compound & symmetry & system & method & result \\
\hline
Cu₃Nb₂O₈ & No. 2 & - & DFT-r2SCAN & max. phonon frequency 844 cm-1; zone-center wavenumber νLO of the highest longitudinal mode 844 cm-1; average phonon frequency ⟨ω⟩ 354 cm-1; TD derived from the average phonon frequency 679 K; largest gap in the phonon spectrum 10 cm-1; vibrational zero-point energy 65.8 meV atom⁻¹ \\
aluminium antimonate & No. 65 & 300 K & DFT-r2SCAN & median vg (heat carriers, lowest-κ direction) 3.2 km/s; median lifetime of heat-carrying phonons along the direction of lowest thermal conductivity 18 ps \\